DFT results

Interstitial F in diamond-cubic Ge [Fd-3m] (in its lowest form at each charge) was studied in HSE06 (remark: a charge isn't stable at this strain), where its charge transition level ε(+1/-1) relative to the VBM at -2% biaxial strain in the (001) plane, most favorable defect orientation equals -0.017 eV.
Within HSE06, a substitutional Ti impurity in C [Fd-3m] (lowest formation energy configuration for each q) (remark: a doubtful electronic state; a charge isn't stable at this strain) is found to have a charge transition level ε(+1/0) relative to the VBM at -2% biaxial strain in the (001) plane, most favorable defect orientation of -0.062 eV, a charge transition level ε(+1/0) relative to the VBM at +2% biaxial strain in the (001) plane, most favorable defect orientation of -0.153 eV and a thermodynamic transition level (+1/0) relative to the valence band maximum, uniaxial stress along [110] giving -1% strain, energetically preferred orientation of -0.007 eV.
Within HSE06, interstitial H next to interstitial H in MgO [Fm-3m] (lowest formation energy configuration for each q) (remark: the pair may not be bound; it may have changed its form; not checked against measurements) is found to have a charge transition level ε(0/-2) relative to the VBM at -2% biaxial strain in the (001) plane, most favorable defect orientation of 6.096 eV.
A vacant Ga site next to O on the P site in zinc-blende GaP [F-43m] (lowest formation energy configuration for each q) was studied in HSE06 (remark: it may have changed its form; not checked against measurements), where its charge transition level ε(0/-1) relative to the VBM at -2% biaxial strain in the (001) plane, most favorable defect orientation equals 0.356 eV.
Pd on Si's site in diamond cubic Si [Fd-3m] (in its lowest form at each charge) was studied in HSE06 (remark: the spin is unsure; a charge isn't stable at this strain), where its charge transition level ε(0/-1) relative to the VBM at -2% biaxial strain in the (001) plane, most favorable defect orientation equals 0.944 eV.
An arsenic–aluminum divacancy in cubic AlAs (lowest formation energy configuration for each q) was studied in HSE06 (remark: it may have changed its form; not checked against measurements), where its charge transition level ε(0/-2) relative to the VBM at -2% biaxial strain in the (001) plane, most favorable defect orientation equals 0.954 eV and its thermodynamic transition level (0/-2) relative to the valence band maximum, uniaxial stress along [110] giving -1% strain, energetically preferred orientation equals 1.087 eV.
Interstitial H next to a vacant N site in c-BN (lowest formation energy configuration for each q) was studied in HSE06 (remark: it may have changed its form; not checked against measurements), where its charge transition level ε(+1/0) relative to the VBM at -2% biaxial strain in the (001) plane, most favorable defect orientation equals 2.899 eV.
Interstitial F next to a vacant Ge site in zinc-blende Si0.5Ge0.5 (ordered alloy, lowest-energy configuration for each charge state) was studied in HSE06 (remark: the spin is unsure; it may have changed its form; a charge isn't stable at this strain; not checked against measurements), where its charge transition level ε(-1/-2) relative to the VBM at -2% biaxial strain in the (001) plane, most favorable defect orientation equals 0.908 eV and its charge transition level ε(-1/-2) relative to the VBM at +2% biaxial strain in the (001) plane, most favorable defect orientation equals 0.879 eV.
Within HSE06, interstitial H next to a vacant C site in 3C-SiC (lowest formation energy configuration for each q) (remark: a charge isn't stable at this strain; not checked against measurements) is found to have a charge transition level ε(+1/0) relative to the VBM at -2% biaxial strain in the (001) plane, most favorable defect orientation of 2.115 eV and a charge transition level ε(+1/0) relative to the VBM at +2% biaxial strain in the (001) plane, most favorable defect orientation of 1.935 eV.